Computed values

Within r2SCAN, ZrGaLaSrO6 (Pc, #7) is found to have a net magnetization of 0.00 Bohr magnetons per atom.